Q: What does hybrid DFT (HSE06) give for LaZnSbO(100) in P4/nmm (terminated by LaZnSbO over LaZnSbO, from the bulk band edges)?
A: The ionisation energy is 3.5 eV.

Q: What does hybrid DFT (HSE06) give for interstitial O in Ba3SrO4 in Cmmm (remark: further charges may be stable)?
A: The ε(-2/0) − Ev is 2.13 eV and the Ec − ε(-2/0) is 1.26 eV.

Task: estimate the DFT (r2SCAN) result for a neutral Ca vacancy in Ca3La3(BO3)5 in P63mc (Ca-rich).
Answer: energy of formation 9.8 eV

Task: estimate the r²SCAN with HSE06 band edges result for the hydrogen interstitial in Ca4GeP4 in P4_2/nmc.
Answer: ε(0/+1) − Ev 0.78 eV and Ec − ε(0/+1) 0.03 eV

Q: What does DFT (r2SCAN) give for a neutral La vacancy in LaRh3Si2 in Imma (La-rich)?
A: The defect formation energy (no ionic relaxation) is 4.53 eV and the net moment change is 0.0 Bohr magnetons.

Q: What does DFT (r2SCAN) give for Y10Ge3Sb3(10-10) in P-62m (terminated by GeSb over 2 Y)?
A: The WF is 3.9 eV.

Task: estimate the hybrid DFT (HSE06) result for zirconium at the silicon position in beta-Si3N4 (remark: some electrons of Zr_Si(-2) may be the host's own; shallow levels aren't counted).
Answer: most negative thermodynamically stable charge state -2 e

Task: estimate the r²SCAN+rVV10 result for the (112) surface of HgCdTe2 in P-4m2 (ending in HgCdTe2 over HgCdTe2).
Answer: isotropic part of the surface stress tensor (positive for tension) 0.4 N/m

Q: What does r²SCAN with HSE06 band edges give for the cobalt interstitial in C in Fd-3m?
A: The ε(+1/+2) − Ev is 0.02 eV, the Ec − ε(+1/+2) is 5.28 eV, the ε(0/+1) − Ev is 2.17 eV, the Ec − ε(0/+1) is 3.13 eV, the ε(-1/0) − Ev is 2.67 eV and the Ec − ε(-1/0) is 2.63 eV.

Q: What does hybrid DFT (HSE06) give for Mg3ZnO4(111) in P4/mmm (terminated by a half layer of ZnO over MgO, from the bulk band edges)?
A: The ionisation energy is 5.6 eV.

Task: estimate the r²SCAN+rVV10 result for EuOI in P4/nmm.
Answer: formation energy from the elements -2.5 eV per atom

Task: estimate the r²SCAN+rVV10 with HSE06 band edges result for arsenic at the tellurium position in Nb2SiTe4 in P2_1/c (site 4e at 0.38 0.52 0.62, in the growth that favours it most).
Answer: energy of formation for net charge +1 with the electron chemical potential at the VBM 1.05 eV, energy of formation for net charge 0 with the electron chemical potential at the VBM 0.61 eV and energy of formation for net charge -1 with the electron chemical potential at the VBM 0.70 eV

Q: What does DFT (r2SCAN) give for the (102) surface of MoSi2 in Pnma (ending in Si over 2 Si)?
A: The WF is 4.5 eV.
When MoSi2 (I4/mmm) is measured, the work function is 4.73 eV.

Q: What does hybrid DFT (HSE06) give for NaHF2(001) in Pnnm (terminated by NaHF2 over NaHF2, from the bulk band edges)?
A: The electron affinity is 0.3 eV.

Q: What does r²SCAN with HSE06 band edges give for Mg on Ga's site in GaAlN2 in P3m1 (remark: further charges may be stable)?
A: The ε(-1/0) − Ev is 0.73 eV and the Ec − ε(-1/0) is 3.48 eV.

Q: What does r²SCAN+rVV10 give for the In_Zn + Zn_In antisite pair in AgZn2InTe4 in I-42m (charge: 0)?
A: The formation energy of a close antisite pair is 0.17 eV.

Q: What does r²SCAN+U give for the random-alloy phase of SrV0.75Ru0.25O3 in Pm-3m?
A: The formation energy from the elements is -2.7 eV per atom.

Q: What does hybrid DFT (HSE06) give for Ga on S's site in hexagonal Ga2S3 in P61 (site 6a at 0.0 0.35 0.87) (remark: further charges may be stable)?
A: The ε(+2/+3) − Ev is 1.03 eV, the Ec − ε(+2/+3) is 1.90 eV, the ε(+1/+2) − Ev is 1.19 eV, the Ec − ε(+1/+2) is 1.74 eV, the ε(-1/+1) − Ev is 1.56 eV and the Ec − ε(-1/+1) is 1.37 eV.

Q: What does r²SCAN+rVV10 with HSE06 band edges give for Sb on Sn's site in AgCuZnSnTe4 in I-4?
A: The number of singly occupied orbitals in the +1 charge state is 0.00 and the number of singly occupied orbitals in the 0 charge state is 1.

Q: What does DFT (r2SCAN) give for the (001) surface of LaCuMgS3 in P21/m (ending in S over MgS, from the bulk band edges)?
A: The electron affinity is 4.0 eV.

Task: estimate the hybrid DFT (HSE06) result for FeSbO2F2(11-1) in C2/c (terminated by F over Sb, from the bulk band edges).
Answer: ionisation energy 6.7 eV

Q: What does DFT (r2SCAN) give for tetragonal WB(103) (terminated by W over W and B)?
A: The E_surf is 3.3 J/m².

Task: estimate the r²SCAN+rVV10 with HSE06 band edges result for bromine at the tellurium position in CaTe2 in Pa-3 (in the growth that favours it most).
Answer: defect formation enthalpy with the Fermi energy at midgap 0.74 eV

Task: estimate the r²SCAN+rVV10 with HSE06 band edges result for a nitrogen vacancy in PtO2N2 in R-3m.
Answer: ε(0/+1) − Ev 0.87 eV, Ec − ε(0/+1) 2.48 eV, ε(-1/0) − Ev 2.28 eV and Ec − ε(-1/0) 1.07 eV